Computed values

V_{Sc}^{0} (next to 2 C, 2 N and 2 O) in CNO2Sc4 (I4/mmm, #139) (40-atom cell, μ_i = μ_i(pure element)) was studied in PBEsol, where its E_f equals 5.7 eV.
Within HSE12s, ScZn3Zr2 (P4/mmm, #123) is found to have a theoretical band-gap energy of 0.0 eV.
The (010) surface of Fe5Ga (C2/m, #12) (8.0 Å thick) was studied in r²SCAN, where its total magnetic moment per atom equals 2.2 μ_B/atom.
Within HSE06, Pb substituting for Al in ZnAlSiN3 (P1) (1 in 6) is found to have a theoretical largest energy gap near the Fermi level of 1.811 eV, a theoretical energy separation between the highest filled and lowest empty states of 0.942 eV, a total magnetization of the cell of 1 μB and a maximum spin magnetic moment on a single atom of 0.179 μB.
A neutral V vacancy (site 1 of 2) in W2V2S7Se (Cm) (24-atom cell) was studied in r²SCAN (remark: doubtful: the cell, or its vacuum, may be too small for this result), where its average DOS within approximately ±0.4 eV of the Fermi level equals 0.189 states/eV per atom, its electron spin polarization in an energy window around E_F equals 22.56 %, its total magnetization of the cell equals 1.05 μB and its maximum spin magnetic moment on a single atom equals 0.638 μB.
Within HLE17, AsClNbO5Rb (P4/nmm, #129) is found to have a theoretical largest energy gap near the Fermi level of 3.178 eV and a theoretical energy separation between the highest filled and lowest empty states of 3.178 eV.
O_{P} (site 3 of 4) in As3Ga2In5P4 (Cm, #8) (site fraction 1/12) was studied in r²SCAN (remark: doubtful: the moment doesn't fit the electron count, so bands are partly filled on this k-mesh), where its total magnetization of the cell equals 0.775 μB and its maximum spin magnetic moment on a single atom equals 0.046 μB.
The (100) surface of Mo2RhNi (I4/mmm) (7.5 Å film) was studied in LDA, where its average DOS within approximately ±0.2 eV of the Fermi level equals 0.986 states/eV per atom.
Within HISS, the (10-10) surface of Ca3Ga3Ge2Mn (P-62m, #189) (12.0 Å thick) (remark: doubtful) is found to have a workfunction of 2.9 eV.
V_{Lu}^{0} (site 1 of 2) in AlLu2O6Sc (R3, #146) (40-atom cell, μ_i = μ_i(pure element)) was studied in LDA (remark: doubtful: it includes the strain energy of another functional's geometry), where its E_f equals 13.9 eV.
Pb3STe3Zn (Amm2, #38) was studied in WC, where its mean atomic volume equals 31 Å^3/atom.
ZrS2 (zirconium(IV) sulfide) (P21/m, #11) was studied in optB88-vdW (remark: doubtful: it includes the strain energy of another functional's geometry), where its E_form equals -1.8 eV atom⁻¹. In the lab, ZrS2 (hexagonal, P-3m1) shows a formation enthalpy of -577.4 kJ/mol, or -1.995 eV/atom (298 K).
The (101) surface of Ba5MgSr4 (P4/mmm, #123) (12.9 Å thick) was studied in vdW-DF3-opt1 (remark: doubtful: it includes the strain energy of another functional's geometry), where its γ_surf equals 0.5 J/m^2.
Within TPSS, Pb_{In} in Au5In (R32, #155) (site fraction 1/4) (remark: doubtful) is found to have an average DOS within approximately ±0.4 eV of the Fermi level of 0.332 states/eV per atom.
Within PBEsol, the (11-20) surface of RuPt (P-6m2) (4.1 Å film) is found to have a workfunction of 5.2 eV.
The (001) surface of AgAlCu (P21/m, #11) (8.2 Å thick) was studied in SOGGA, where its average DOS within approximately ±0.2 eV of the Fermi level equals 0.286 states/eV per atom.
Zn substituting for Ge in GeS2 (P42/nmc) (1 in 8) was studied in r2SCAN+D3(BJ), where its cell parameter a equals 3.455 Å, its c lattice constant equals 11.07 Å, its average of the 4 shortest interatomic distances from the doping site equals 2.287 Å and its atomic volume change ΔΩ/Ω_0 equals -0.678 %.
Within LDA, the (100) surface of VPd5 (Cmmm) (7.7 Å film) (remark: doubtful) is found to have a workfunction of 5.1 eV.
La3YNi4O10 (Pm) was studied in PET-MAD-S 1.6 (machine-learned potential), where its Voigt–Reuss–Hill shear modulus equals 54.31 GPa, its Young's modulus E in the Hill approximation equals 143.7 GPa, its largest normal-mode wavenumber at the simulation cell's Brillouin-zone center equals 594.9 cm-1, its mixing energy relative to La2Ni2O5 and Y2Ni2O5 in the P42/m structure equals 7.158 meV per atom, its Poisson's ratio (Voigt–Reuss–Hill average) equals 0.323 and its polycrystalline longitudinal sound velocity equals 5.638 km s⁻¹.
Within HSE06, the (110) surface of GeHgSr2 (Fm-3m, #225) (10.9 Å thick) is found to have a theoretical band-gap energy of 0.3 eV.
Pt_{Ni} (next to 3 Ge) in GeLa2Ni2Si (P-6m2, #187) (site fraction 1/8) was studied in HSE06, where its average DOS within approximately ±0.4 eV of the Fermi level equals 0.621 states/eV per atom.
Within HISS, the (11-20) surface of AsCuSSi (R3m, #160) (3.8 Å thick) (remark: doubtful: it includes the strain energy of another functional's geometry) is found to have a γ_surf of 0.5 J/m^2.
V_{Fe}^{0} in FePtSc2 (Fm-3m, #225) (32-atom cell, μ_i = μ_i(pure element)) was studied in HSE06 (remark: doubtful: it includes the strain energy of another functional's geometry), where its E_f equals -2.2 eV.
chalcopyrite copper gallium disulfide was studied in r²SCAN, where its median ħω of optical transitions equals 5.787 eV.
The (010) surface of YNbO4 (P2/c) (5.4 Å film) was studied in BLYP, where its ionization potential equals 6.7 eV.
A (11-20) film of PdSbSr (roughly 9 angstroms thick, using the ordered phase's crystallographic axes, outermost antimony atoms replaced by phosphorus) was studied in r²SCAN, where its average DOS within approximately ±0.2 eV of the Fermi level equals 0.758 states/eV per atom.
Hf_{Nb} in Nb2Ru5Ti3 (P-1, #2) (site fraction 1/6) was studied in r²SCAN, where its energy of substitution equals -1.1 eV.
A (100) film of MnScSi (with a thickness of about 8 Å, orientation given in the ordered crystal's own axes) was studied in SOGGA, where its total magnetic moment per atom equals 0.7 μ_B/atom.
Within HSE06, the (100) surface of TiNiGe2 (P4/nmm) (11.0 Å film) (remark: doubtful: it includes the strain energy of another functional's geometry) is found to have a γ_surf of 1.8 J/m^2.
Within r²SCAN, Pb substituting for Sb in Ti4CSb2P (P-3m1) (1 in 8) is found to have a cell parameter a of 3.394 Å, a c lattice constant of 13.23 Å, an average of the 6 shortest interatomic distances from the doping site of 2.925 Å and an atomic volume change ΔΩ/Ω_0 of 0.453 %.
Within TASK, wurtzite beryllia (P63mc, #186) is found to have a photon energy at which the absorption coefficient reaches 10 μm⁻¹ of 10.13 eV, an optical reflectance for 589 nm light of 5.333 %, an index of refraction at 589 nm of 1.601, an optical extinction coefficient at a wavelength of 589 nm of 0.000, an index of refraction at 193 nm of 1.682 and an optical extinction coefficient at a wavelength of 193 nm of 0.000. Measurements on it find a refractive index of 1.73.
Within MACE-MPA-0 (machine-learned potential), RhIr3 (Fmmm) is found to have a compression modulus of 406 GPa.